{"formula": "non-crystalline Al2O3 confined between the (001) faces of two TiN electrodes", "case": "O atom (bonded to 3 Al at 1.73 to 1.82 Å; 2.6 Å from the defect's centre; 3.7 Å into the amorphous Al2O3 from the electrode's outer plane) at N on O's site (2.1 Å into the amorphous Al2O3 from the electrode's outer plane) in a stack", "xc": "LAK ΔSCF on r2SCAN geometries", "remark": "atoms' shifts narrowly missed their lab check; one small model of the interface; the stack has a lower, rebuilt form; the shift's zero is unsure by a few tenths of an eV", "O 1s CLS vs. the mean BE 3–5.5 Å from the metal in defect-free a-Al2O3 [eV]": -0.39}
{"formula": "amorphous gallium zinc oxide with an atomic Ga:Zn ratio of 5:1", "case": "O atom (neighbours Ga at 1.86 Å (which has 4 O), Ga at 1.91 Å (4 O), Ga at 2.06 Å (5 O); 1.6 Å from the defect) at an O vacancy (charge +2; the missing O was bonded to 2 Ga and 1 Zn; nearest metals Ga at 2.0 Å, Ga at 2.1 Å, Zn at 2.5 Å, Ga at 3.6 Å and Zn at 3.7 Å)", "xc": "HSE06 ΔSCF on r2SCAN geometries", "remark": "not checked against measurements; a learned potential made the glass; without the cell's charged background, about 0.2 eV higher per unit of positive charge", "ΔE_B(O 1s) with respect to the pristine-film O average [eV]": 0.78}
{"formula": "amorphous Ga-Zn oxide (Ga:Zn = 1:1)", "case": "O atom (neighbours Ga at 1.86 Å (which has 4 O), Ga at 1.93 Å (4 O), Ga at 1.97 Å (4 O); 1.86 Å from the defect) at an O vacancy (charge +2; the missing O was bonded to 2 Ga and 1 Zn; nearest metals Ga at 2.0 Å, Ga at 2.4 Å, Zn at 2.7 Å, Ga at 3.5 Å and Ga at 3.7 Å)", "xc": "r2SCAN ΔSCF", "remark": "not checked against measurements; a learned potential made the glass; without the cell's charged background, about 0.2 eV higher per unit of positive charge", "ΔE_B(O 1s) with respect to the pristine-film O average [eV]": 0.86}
{"formula": "amorphous indium zinc oxide with an atomic In:Zn ratio of 2:1", "case": "O atom (neighbours Zn at 1.94 Å (which has 4 O), Zn at 1.95 Å (4 O), Zn at 1.96 Å (4 O), Zn at 1.97 Å (4 O); 2.59 Å from the defect) at an O vacancy holding one H (charge +1; as H on metal; the missing O was bonded to 2 In and 2 Zn; nearest metals Zn at 2.2 Å, Zn at 2.3 Å, In at 2.3 Å, In at 2.6 Å and In at 3.0 Å)", "xc": "LAK ΔSCF on r2SCAN geometries", "remark": "not checked against measurements; a learned potential made the glass; without the cell's charged background, about 0.2 eV higher per unit of positive charge", "ΔE_B(O 1s) with respect to the pristine-film O average [eV]": 0.52}
{"formula": "a-In–Ga–Zn–O with cation ratio In:Ga:Zn = 2:1:2", "case": "O atom (neighbours Ga at 1.89 Å (which has 5 O), Zn at 2.07 Å (3 O), Zn at 2.07 Å (4 O), Zn at 2.12 Å (5 O), Zn at 2.32 Å (4 O); 3.16 Å from the defect) at an O vacancy (charge 0; the missing O was bonded to 1 Ga and 3 Zn; nearest metals Zn at 1.2 Å, Ga at 1.9 Å, Zn at 2.3 Å, Zn at 2.6 Å and Zn at 3.6 Å)", "xc": "LAK ΔSCF on r2SCAN geometries", "remark": "not checked against measurements; a learned potential made the glass", "ΔE_B(O 1s) with respect to the pristine-film O average [eV]": 0.00}
{"formula": "amorphous HfO2/amorphous Al2O3 heterostructure", "case": "O atom (bonded to 4 Hf at 2.02 to 2.80 Å; 6.0 Å from the defect's centre; 5.5 Å into the amorphous HfO2 from the interface) at an O vacancy (charge -2; 0.5 Å into the amorphous HfO2 from the interface) in a stack", "xc": "r2SCAN ΔSCF on HSE06 geometries", "remark": "atoms' shifts narrowly missed their lab check; one small model of the interface; includes a wider rearrangement of the stack", "O 1s BE shift vs. the same atom without the defect [eV]": -0.50}
{"formula": "a-In–Ga–Zn–O with cation ratio In:Ga:Zn = 5:1:6", "case": "O atom (neighbours Zn at 1.91 Å (which has 4 O), Zn at 1.97 Å (5 O), Zn at 2.05 Å (5 O), In at 2.06 Å (5 O)), quenched structure 5, no defects", "xc": "LAK ΔSCF on r2SCAN geometries", "remark": "not checked against measurements; a learned potential made the glass", "ΔE_B(O 1s) with respect to the pristine-film O average [eV]": 0.15}
{"formula": "amorphous In-Zn oxide (In:Zn = 5:1)", "case": "O atom (neighbours In at 2.14 Å (which has 5 O), In at 2.18 Å (6 O), In at 2.18 Å (6 O), In at 2.37 Å (6 O); 3.35 Å from the defect) at an O vacancy (charge +2; the missing O was bonded to 2 In and 1 Zn; nearest metals Zn at 2.1 Å, In at 2.5 Å, In at 2.5 Å, Zn at 2.6 Å and In at 3.4 Å)", "xc": "HSE06 ΔSCF on r2SCAN geometries", "remark": "not checked against measurements; a learned potential made the glass; without the cell's charged background, about 0.2 eV higher per unit of positive charge", "ΔE_B(O 1s) with respect to the pristine-film O average [eV]": -0.16}
{"formula": "bare hexagonal La2O3(0001)", "case": "O atom (bonded to H and C, and to La of the surface) of intact adsorbed acetic acid, coverage 0.83 per nm²", "xc": "PBEsol ΔSCF on r2SCAN+rVV10 geometries", "remark": "not checked against measurements; at best metastable, as a reacted form is lower; a little less sure, as it converged slowly", "ΔE_B(O 1s) referenced to gas-phase AcOH (O bonded to H and C) [eV]": -3.15}
{"formula": "amorphous SiO2 film with Mo(110) top and bottom electrodes and 1.8 × 10¹⁴ cm⁻² of extra oxygen", "case": "O atom (bonded to 2 Si at 1.65 Å with an angle of 123°; 2.9 Å from the defect's centre; 3.3 Å into the amorphous SiO2 from the electrode's outer plane) at C on O's site (1.4 Å outside the electrode's outer plane) in a stack", "xc": "r2SCAN ΔSCF", "remark": "atoms' shifts narrowly missed their lab check; one small model of the interface; the stack has a lower, rebuilt form", "O 1s BE shift vs. the same atom without the defect [eV]": -0.55}
{"formula": "fluorinated anatase TiO2 (101) with 5.2 terminal F per nm² plus 5.2 bridging F per nm²", "case": "O atom (bonded to C, and to Ti of the surface) of intact adsorbed acetylacetone (enol), adsorbate coverage of 0.86 per nm²", "xc": "HSE06 ΔSCF on r2SCAN+rVV10 geometries", "remark": "not checked against measurements; a bond of the surface opens", "O 1s binding energy minus that of O bonded to C in gaseous acetylacetone [eV]": 1.49}
{"formula": "amorphous In-Ga-Zn oxide (In:Ga:Zn = 3:2:1)", "case": "O atom (of a hydroxyl; neighbours Ga at 1.87 Å (which has 4 O), In at 2.18 Å (6 O); H at 1.028 Å; 1.03 Å from the defect) at interstitial H (charge +1; as a hydroxyl; nearest metals Ga at 2.3 Å, Zn at 2.5 Å, Ga at 2.7 Å, In at 2.7 Å and Ga at 3.0 Å)", "xc": "LAK ΔSCF on r2SCAN geometries", "remark": "a learned potential made the glass; without the cell's charged background, about 0.2 eV higher per unit of positive charge", "ΔE_B(O 1s) with respect to the pristine-film O average [eV]": 1.26}
{"formula": "β-Ga2O3", "sg": "C2/m", "case": "Li on Ga's site next to Ti on Ga's site, charge -1, on the Ga site with 6 O at 1.94 to 2.07 Å, atom: O with 1 Ti at 1.79 Å, 1 Ga at 1.84 Å and 1 Li at 2.21 Å, 1.8 Å from the defect", "xc": "r2SCAN ΔSCF", "remark": "such values missed their lab check", "O 1s core-level shift relative to the same site in the perfect crystal [eV]": -0.44, "O 1s core-level shift with respect to the site-averaged pristine bulk value [eV]": -0.66, "initial-state O 1s binding-energy shift with respect to the corresponding site in the pristine crystal [eV]": -0.13, "core-hole screening component of the oxygen 1s XPS chemical shift vs. the same crystallographic site in the defect-free crystal [eV]": -0.31}
{"formula": "amorphous Al2O3 film with W(110) top and bottom electrodes and 6.2 × 10¹⁴ cm⁻² of extra oxygen", "case": "O atom (bonded to 3 Al at 1.75 to 1.80 Å; 2.4 Å from the defect's centre; 3.4 Å into the amorphous Al2O3 from the electrode's outer plane) at F on O's site (1.8 Å into the amorphous Al2O3 from the electrode's outer plane) in a stack", "xc": "LAK ΔSCF on r2SCAN geometries", "remark": "atoms' shifts narrowly missed their lab check; one small model of the interface; the stack has a lower, rebuilt form; includes a wider rearrangement of the stack; atoms move off their sites", "O 1s BE shift vs. the same atom without the defect [eV]": -0.51}
{"formula": "amorphous HfO2 on monolayer WS2", "case": "O atom (bonded to 3 Hf at 2.00 to 2.18 Å; 2.4 Å from the defect's centre; 4.1 Å into the amorphous HfO2 from the interface) at an O vacancy (charge +1; spin moment 1 μB; 3.2 Å into the amorphous HfO2 from the interface) in a stack", "xc": "PBEsol ΔSCF on HSE06+D3(BJ) geometries", "remark": "atoms' shifts narrowly missed their lab check; one small model of the interface; the mean of any spin-split line", "ΔE_B(O 1s) referenced to the average line position inside the a-HfO2 layer without the defect [eV]": 0.35}
{"formula": "amorphous Hf0.5Zr0.5O2 on amorphous SiO2", "case": "O atom (bonded to 2 Hf at 1.91 to 1.98 Å with an angle of 119°; 2.3 Å from the defect's centre; 0.2 Å into the amorphous SiO2 from the interface) at interstitial H (charge -1; 2.5 Å into the amorphous SiO2 from the interface) in a stack", "xc": "HSE06 ΔSCF", "remark": "atoms' shifts narrowly missed their lab check; one small model of the interface; includes this model's interface dipole", "ΔE_B(O 1s) referenced to the average line position inside the a-Hf0.5Zr0.5O2 layer without the defect [eV]": -1.14}
{"formula": "amorphous HfO2/amorphous InGa3Zn2O8 heterostructure", "case": "O atom (bonded to 4 Hf at 2.11 to 2.33 Å; 6.0 Å into the amorphous HfO2 from the interface) in a stack", "xc": "PBEsol ΔSCF on HSE06 geometries", "remark": "atoms' shifts narrowly missed their lab check; one small model of the interface", "ΔE_B(O 1s) referenced to the average line position inside the a-HfO2 layer [eV]": -0.23, "O 1s binding-energy shift in the initial-state approximation, referenced to the mean line inside the amorphous HfO2 layer [eV]": -0.18, "O 1s binding-energy shift due to final-state effects (reference: average line inside the amorphous HfO2 film) [eV]": -0.05}
{"formula": "adsorbate-free Ir(111)", "case": "O atom (bonded to C and Ir, and to Ir of the surface; one of 3 alike) of intact adsorbed Ir(acac)3, adsorbate coverage of 0.63 per nm²", "xc": "RPBE ΔSCF on r2SCAN+rVV10 geometries", "remark": "not checked against measurements", "core-level O 1s binding-energy shift (relative to O bonded to C and Ir in gaseous Ir(acac)3, after adding the adsorbate-free surface's work function) [eV]": -0.20}
{"formula": "hydroxylated (-111) face of monoclinic-phase HfO2 bearing 2.3 terminal and 2.3 bridging OH groups per square nanometer", "case": "O atom (bonded to C and Ti, and to Hf of the surface; one of 3 alike) of intact adsorbed Ti(OMe)4, adsorbate coverage of 0.76 per nm²", "xc": "HSE06 ΔSCF on r2SCAN+rVV10 geometries", "remark": "not checked against measurements; a bond of the surface opens", "core-level O 1s binding-energy shift (relative to O bonded to C and Ti in gaseous Ti(OMe)4) [eV]": 0.53}
{"formula": "gaseous silanol (SiH3(OH))", "case": "O atom (bonded to H and Si), isolated molecule", "xc": "all-electron r2SCAN ΔSCF on r2SCAN+rVV10 geometries", "XPS chemical shift of O 1s vs. O bonded to 2 H in H2O(g) [eV]": -0.90}
{"formula": "amorphous gallium zinc oxide with an atomic Ga:Zn ratio of 2:1", "case": "O atom (of those within 4 Å) whose 1s level changes most at an O vacancy holding one H (charge +1)", "xc": "r2SCAN ΔSCF", "remark": "not checked against measurements; a learned potential made the glass; without the cell's charged background, about 0.2 eV higher per unit of positive charge; some sites include a lasting rearrangement of the glass", "mean O 1s binding energy of 25 sites minus that of all O atoms in the defect-free film [eV]": 0.23, "O 1s binding energy minus its mean over O atoms in the defect-free film, lowest of 25 sites [eV]": -0.85, "highest of 25 site-resolved oxygen 1s binding-energy shifts, with the oxygen mean in the defect-free film taken as zero [eV]": 1.15, "average O 1s BE shift for the 7 sites with 2 Ga and 1 Zn nearest neighbors (vs. the O mean in the defect-free film) [eV]": -0.04, "average O 1s BE shift for the 3 sites with 2 Ga and 2 Zn nearest neighbors (vs. the O mean in the defect-free film) [eV]": 0.50, "average O 1s chemical shift for oxygen bonded to 3 Ga (8 sites, relative to the mean oxygen binding energy in the defect-free film) [eV]": 0.67}
{"formula": "monoclinic ZrO2", "sg": "P21/c", "case": "Sr on Zr's site next to a vacancy of O, charge 0, on the O site with 3 Zr at 2.05 to 2.16 Å, atom: O with 2 Zr at 1.96 to 2.07 Å and 1 Sr at 2.28 Å, 2.3 Å from the defect", "xc": "r2SCAN ΔSCF", "remark": "such values missed their lab check", "O 1s core-level shift relative to the same site in the perfect crystal [eV]": -0.59, "O 1s core-level shift with respect to the site-averaged pristine bulk value [eV]": -0.82, "initial-state O 1s binding-energy shift with respect to the corresponding site in the pristine crystal [eV]": -0.65, "core-hole screening component of the oxygen 1s XPS chemical shift vs. the same crystallographic site in the defect-free crystal [eV]": 0.06}
{"formula": "amorphous In-Ga-Zn oxide (In:Ga:Zn = 4:1:1)", "case": "O atom (of those within 4 Å) whose 1s level changes most at interstitial H (charge -1)", "xc": "HSE06 ΔSCF on r2SCAN geometries", "remark": "not checked against measurements; a learned potential made the glass; without the cell's charged background, about 0.2 eV higher per unit of positive charge; some sites aren't minima in HSE06; some sites include a lasting rearrangement of the glass; most sites probably have a lower form", "mean O 1s binding energy of 28 sites minus that of all O atoms in the defect-free film [eV]": -0.32, "O 1s binding energy minus its mean over O atoms in the defect-free film, lowest of 28 sites [eV]": -1.08, "highest of 28 site-resolved oxygen 1s binding-energy shifts, with the oxygen mean in the defect-free film taken as zero [eV]": 0.70, "average O 1s BE shift for the 3 sites with 2 In and 1 Ga nearest neighbors (vs. the O mean in the defect-free film) [eV]": -0.10, "site-averaged O 1s CLS in 2 In + 1 Ga + 1 Zn coordination (3 sites, site BE minus mean O BE in the defect-free film) [eV]": -0.27, "average O 1s BE shift for the 4 sites with 2 In and 1 Zn nearest neighbors (vs. the O mean in the defect-free film) [eV]": -0.77}
{"formula": "Mo(110) slab with a p(2×1) array of O adatoms in threefold-coordinated hollows (½ monolayer)", "case": "O atom (bonded to C and Si, and to Mo of the surface; one of 2 alike) of intact adsorbed Si(OEt)4, adsorbate coverage of 0.89 per nm²", "xc": "r2SCAN ΔSCF on r2SCAN+rVV10 geometries", "remark": "not checked against measurements; at best metastable, as a reacted form is lower", "core-level O 1s binding-energy shift (relative to O bonded to C and Si in gaseous Si(OEt)4, after adding the adsorbate-free surface's work function) [eV]": 0.31, "initial-state part of the O 1s shift (relative to O bonded to C and Si in gaseous Si(OEt)4, after adding the adsorbate-free surface's work function) [eV]": 2.62, "final-state (screening) part of the O 1s shift (relative to O bonded to C and Si in gaseous Si(OEt)4, after adding the adsorbate-free surface's work function) [eV]": -2.31}